DFT results

r2SCAN with spin–orbit coupling run on Sr3ScIrO6 [R-3c, #167], holes (remark: The holes are so heavy that they may hop rather than move in bands, which the calculation assumes) finished: Seebeck coefficient α for a doping density of 1e+18/cm³ at room temperature = 785 uV/K, Seebeck coefficient α for a doping density of 1e+19/cm³ at room temperature = 587 uV/K, Seebeck coefficient α for a doping density of 1e+20/cm³ at room temperature = 388 uV/K, Seebeck coefficient α for a doping density of 1e+21/cm³ at room temperature = 185 uV/K
r2SCAN with spin–orbit coupling run on NASICON-type BaTi4(PO4)6, holes (remark: The holes are so heavy that they may hop rather than move in bands, which the calculation assumes) finished: Seebeck coefficient α for a doping density of 1e+18/cm³ at room temperature = 781 uV/K, Seebeck coefficient α for a doping density of 1e+19/cm³ at room temperature = 582 uV/K, Seebeck coefficient α for a doping density of 1e+20/cm³ at room temperature = 384 uV/K, Seebeck coefficient α for a doping density of 1e+21/cm³ at room temperature = 184 uV/K